Calculations on the reaction 3 Ir(acac)(CO)2(g) + 5/3 Si3H8(g) → Ir3Si5(s) + 3 CH3C(O)CHCCH2(g) + 3/2 CO2(g) + 9/2 CO(g) + 20/3 H2(g) + 3/2 H2O(g) (acac: acetylacetonate) with ωB97M(2) with measured sublimation enthalpies and rev-vdW-DF2's formation energy of the solid (remark: the same calculation in ωB97M-V missed its lab check) yield a ΔH(298 K) of reaction of 2.07 eV. Calculations on an O atom (bonded to 1 In and 2 Ga at 1.91 to 2.05 Å) in a-In–Ga–Zn–O with cation ratio In:Ga:Zn = 1:2:1 (melt-quench model no. 1, without defects) with HSE06 on r²SCAN geometries (remark: such values missed their lab check; a learned potential made the glass) yield a C_Q(¹⁷O) of 5.99 MHz. Calculations on AlH3Br* → AlH3* + Br* on the Al-terminated Al3Ta(110) surface with harmonic transition-state theory on r²SCAN+rVV10//rev-vdW-DF2 (remark: the same calculation in rev-vdW-DF2 missed its lab check on barriers) yield a log10 of the forward rate constant in s⁻¹ at 200 °C of 11.3, a log10 of the forward rate constant in s⁻¹ at 300 °C of 11.6, a log10 of the forward rate constant in s⁻¹ at 400 °C of 11.9 and a log10(k_rev/s⁻¹) at 300 °C, per site at unit coverages of 11.0. Calculations on the point defect Zr_Al in AlN (charge +1, atom: N with 4 Al at 1.91 to 1.96 Å and 1 Zr at 2.91 Å, 2.9 Å from the defect) with HSE06 ΔSCF on r²SCAN geometries (remark: such values missed their lab check) yield a N 1s core-level shift relative to the perfect crystal of 0.81 eV. Calculations on germanium (100) surface, initially bare with p(2×2) buckled dimers, with 9.4 × 10¹⁴ F atoms/cm² adsorbed (in-plane supercell area: 1.28 nm2) with r²SCAN+rVV10 (remark: a rebuilt layer, which a real surface needn't reach; this method missed its lab check on level shifts) yield a slab VBM vs. vacuum of -7.32 eV and an absolute conduction band edge energy of the slab (vacuum scale) of -6.04 eV. With transition-state theory on r²SCAN+rVV10, we obtain for the reaction O-[C4H12NSi]* + Hf(NMe2)4 → O-Hf(NMe2)3* + [C4H12NSi]NMe2 (Hf(NMe2)4 = tetrakis(dimethylamido)hafnium) at a full inhibitor layer of bis(dimethylamino)dimethylsilane (bound by SiMe2(NMe2)2 + H* → SiC4H12N* + C2H7N; 1.8 per nm²), less one molecule per cell, on amorphous Al2O3 with 7.2 OH per nm² (1.11 nm² cell, gas at 10 Pa) (remark: not checked against measurements; crowded by its periodic images; from a constrained structure, not a true saddle; one patch of a glass that a learned potential made; the slab has a lower form; with estimated vibrations) a log10(net TOF / s⁻¹) at 150 °C, without competing reactions of -6.7, a log10(net TOF / s⁻¹) at 250 °C, without competing reactions of -6.5 and a log10(net TOF / s⁻¹) at 350 °C, without competing reactions of -6.3. Calculations on tetrakis(tert-butoxo)hafnium adsorbed on a full inhibitor layer of butanethiol (bound by BuSH → C4H9S* + ½ H2; 6.1 per nm²), less one molecule per cell, on clean (111) surface of copper (1.48 nm² periodic slab model) with transition-state theory on r²SCAN+rVV10 (remark: not checked against measurements; with estimated vibrations) yield a log10 of the first-order rate constant for molecular desorption in s⁻¹ at 150 °C of 11.7. With r²SCAN on r²SCAN+rVV10 geometries, we obtain for a freestanding ZrO2 membrane with (101) faces and 6 cation layers, derived from the polar oIII polymorph (Pca2_1) (polar axis ∥ c, H2O adsorbed on both sides (3 per side per 37 Å² cell), the positive side losing 1 H⁺ per cell to the negative side) (remark: not checked against measurements; sensitive to the arrangement of H) a vacuum level on the side the polarization points toward minus that on the opposite side of 1.25 eV.